## tin diselenide, two-dimensional crystal, ε_biax = +2.4% in plane
revPBE results
electron affinity: 5.3 eV

## WMoSe4, two-dimensional crystal
HSE06@PBE results
remark: doubtful: the step to a band edge, which was taken from another method's bands, may not hold here
electron affinity: 3.2 eV

## WMoS4, sheet
HSE06@PBE results
electron affinity: 3.7 eV

## HfZrAs2I2, two-dimensional crystal
PBE0@PBE results
remark: doubtful
electron affinity: 2.9 eV

## PbHgSe2, two-dimensional crystal, ε_biax = -0.75% in plane
r2SCAN meta-GGA results
remark: doubtful
electron affinity: 5.3 eV

## YBiTa2O4S4, two-dimensional crystal
GGA-PBEsol results
remark: doubtful
electron affinity: 3.3 eV

## Bi2ScSbSe2Te4, sheet
GGA-PBEsol results
electron affinity: 4.4 eV

## GeWTe3, sheet, on the lattice of GeCrTe3
r2SCAN meta-GGA results
electron affinity: 4.3 eV

## CuTe2Cl, two-dimensional crystal, ε_biax = +1.2% in plane
r2SCAN meta-GGA results
electron affinity: 4.1 eV

## gallium telluride, two-dimensional crystal
r2SCAN meta-GGA results
electron affinity: 3.7 eV

## WSSe, two-dimensional crystal
GGA-PBEsol results
remark: doubtful
electron affinity: 4.0 eV

## MoS2, sheet, +0.8% uniaxial strain in its plane, at right angles to a shortest lattice vector
GGA-PBEsol results
electron affinity: 4.2 eV